Compound	Symmetry	Functional	Result
Nb2NiSe4S2	C2/m	r²SCAN+rVV10	S 3p-band center vs. E_F (occupied states) -3.69 eV
Y6SiSe2S3	C2/m	r²SCAN	S 3p-band center vs. E_F (occupied states) -5.41 eV
RhUS3	Pnma	r²SCAN	S 3p-band center vs. E_F (occupied states) -4.13 eV
YZrFe2Ge2C	Cm	r²SCAN	Ge 4s-band center vs. E_F (occupied states) -9.46 eV; Ge 4p orbital occupancy per atom 3.1; Ge 4p-band center vs. E_F (occupied states) -3.48 eV; C 2p orbital occupancy per atom 3.4; C 2p-band center vs. E_F (occupied states) -3.83 eV
K2TlCdBr6	P21/c	r²SCAN+rVV10	Cd 4d-band center vs. E_F (occupied states) -8.24 eV; Br 4p orbital occupancy per atom 5.6; Br 4p-band center vs. E_F (occupied states) -2.31 eV
La6SbAs2Te3	C2/m	r²SCAN+rVV10	Te 5s-band center vs. E_F (occupied states) -11.95 eV; Te 5p orbital occupancy per atom 4.4; Te 5p-band center vs. E_F (occupied states) -3.69 eV
La2SbP	R-3m	r²SCAN+rVV10	Sb 5p-band center vs. E_F (occupied states) -1.46 eV; P 3p orbital occupancy per atom 4.0; P 3p-band center vs. E_F (occupied states) -1.92 eV
Sr3BiTe4	I4/mmm	r²SCAN+rVV10	Te 5p-band center vs. E_F (occupied states) -3.18 eV
LaMn4Se8	R-3m	r²SCAN+rVV10	Se 4p-band center vs. E_F (occupied states) -3.05 eV
AgBiSnSe4	Imma	r²SCAN+rVV10	Sn 5s-band center vs. E_F (occupied states) -7.91 eV; Sn 5p orbital occupancy per atom 2.0; Se 4p orbital occupancy per atom 4.6; Se 4p-band center vs. E_F (occupied states) -2.51 eV
La6SnAs2Se3	C2/m	r²SCAN+rVV10	Sn 5p-band center vs. E_F (occupied states) -1.25 eV; As 4s orbital occupancy per atom 1.5; As 4s-band center vs. E_F (occupied states) -10.50 eV; As 4p orbital occupancy per atom 3.8; As 4p-band center vs. E_F (occupied states) -2.52 eV; Se 4p orbital occupancy per atom 4.5
CsMnThS3	Cmcm	r²SCAN+rVV10	Th 5f-band center vs. E_F (occupied states) -3.23 eV; S 3p orbital occupancy per atom 4.8; S 3p-band center vs. E_F (occupied states) -4.41 eV
K3LiU2Te6	C2/m	r²SCAN+rVV10	Te 5s-band center vs. E_F (occupied states) -10.51 eV; Te 5p orbital occupancy per atom 4.7; Te 5p-band center vs. E_F (occupied states) -2.09 eV
LuCuAs2	P4/nmm	r²SCAN	As 4s-band center vs. E_F (occupied states) -11.20 eV; As 4p orbital occupancy per atom 3.7; As 4p-band center vs. E_F (occupied states) -3.48 eV
Ba5AcS6	C2/m	r²SCAN+rVV10	S 3p-band center vs. E_F (occupied states) -3.84 eV
CaLa2Bi9	P4/mmm	r²SCAN+rVV10	Bi 6p-band center vs. E_F (occupied states) -2.75 eV
PdGeTe4	P2/m	r²SCAN+rVV10	Te 5s-band center vs. E_F (occupied states) -11.56 eV; Te 5p orbital occupancy per atom 4.1; Te 5p-band center vs. E_F (occupied states) -3.33 eV
La2PtCu3As4	P-4m2	r²SCAN	Cu 3d-band center vs. E_F (occupied states) -3.51 eV; As 4s orbital occupancy per atom 1.6; As 4s-band center vs. E_F (occupied states) -11.55 eV; As 4p orbital occupancy per atom 3.8; As 4p-band center vs. E_F (occupied states) -3.92 eV
CoInTaSe3	P2_1/m	r²SCAN	Ta 5d-band center vs. E_F (occupied states) -3.59 eV; Se 4p orbital occupancy per atom 4.5; Se 4p-band center vs. E_F (occupied states) -4.18 eV
GdOs2CP	Cmcm	r²SCAN	C 2p-band center vs. E_F (occupied states) -5.01 eV; P 3p orbital occupancy per atom 3.4; P 3p-band center vs. E_F (occupied states) -5.86 eV
Tl6Te3S	C2/m	r²SCAN+rVV10	Te 5p-band center vs. E_F (occupied states) -2.31 eV; S 3p orbital occupancy per atom 4.6; S 3p-band center vs. E_F (occupied states) -3.04 eV
Na4AuPu3S8	C2/m	r²SCAN	S 3p-band center vs. E_F (occupied states) -2.86 eV
GeV4Te8	F-43m	r²SCAN+rVV10	Te 5s-band center vs. E_F (occupied states) -11.40 eV; Te 5p orbital occupancy per atom 4.3; Te 5p-band center vs. E_F (occupied states) -2.99 eV
FeNb4C2S4	P2/m	r²SCAN	S 3p-band center vs. E_F (occupied states) -4.35 eV